Computed values

compound & space group & functional & remark & result \\
\hline
Lu3Au3Bi4 & I-43d, No. 220 & Boltzmann equation in the hybrid HSE06 & - & highest-to-lowest directional ratio of lattice thermal conductivity κl at 300 K obtained by solving the BTE with HSE06 1.00; HSE06 Boltzmann-transport lattice thermal conductivity κl along the poorest-conducting direction at 300 K 0.89 W/(m K); mean relative phonon linewidth at 300 K (HSE06) 2.2 %; direction-averaged lattice thermal conductivity κ_lat at 300 K from the HSE06 phonon BTE 0.89 W/(m K) \\
Na5Pd2Tl5 & C2/m, No. 12 & r2SCAN & - & volume 23.4 A^3/atom \\
(023)-oriented YSc2O4 surface & Cmcm, No. 63 & r2SCAN & - & workfunction 3.53 eV \\
CsSbS2 & P21/c, No. 14 & r2SCAN & - & bulk modulus B0 15 GPa \\
barium zinc fluoride & Cmc21, No. 36 & r2SCAN+rVV10 & without LO-TO splitting & maximum zone-center phonon frequency (no LO-TO splitting) 496 cm⁻¹ \\
BeGeAsP & Cc & r2SCAN & - & lattice thermal conductivity along the a axis at 300 K from the Boltzmann transport equation with r2SCAN 47.28 W/(m K); b-axis lattice thermal conductivity at 300 K from the Boltzmann transport equation with r2SCAN 46.41 W/(m K); lattice thermal conductivity κL in the c direction at 300 K from the phonon BTE with the r2SCAN functional 50.48 W/(m K); phonon MFP at 50% of cumulative κL at 300 K from the Boltzmann transport equation with r2SCAN 407.1 nm; direction-averaged phonon thermal conductivity of the isotopically pure crystal at 300 K from the Boltzmann transport equation with r2SCAN 51.93 W/(m K); four-phonon contribution to the total scattering rate of heat-carrying phonons at 300 K (BTE, r2SCAN) 5.0 % \\
HP3-silicon disulfide & - & AMSET without the carriers' screening of phonons (r2SCAN's bands fitted to HSE06's, with spin-orbit coupling) & - & relative contribution of polar optical phonons to electron scattering in the pure crystal at 600 K 96 %; n-type power factor anisotropy at 600 K (AMSET, best-axis peak over worst-axis value at the same doping) 1.7; AMSET power factor at 600 K and optimal electron doping along the most favourable axis 19.4 μW/(cm K²); AMSET n-type conductivity at 600 K for n = 10¹⁹ cm⁻³ 30 S/cm; AMSET-calculated mobility at 600 K for an electron concentration of 10¹⁹ cm⁻³ 19 cm²/Vs \\
Ho2O2(CN2) & P-3m1, No. 164 & HSE06 & 4f levels left out & calculated minimum direct band gap 5.23 eV \\